Formula; Space group; System; Functional; Result
Sc6Ni15Si7; R-3m; interstitial He; r2SCAN; "binding energy of a single interstitial He atom -1.08 eV; partial atomic volume of a single added He atom 2.4 Å³; difference in total cell magnetic moment (with minus without one interstitial He atom) -0.41 μ_B"
S₁₄V₇Y; P3̄, no. 147; -; r2SCAN; "G-modulus 26 GPa; Young modulus 66 GPa"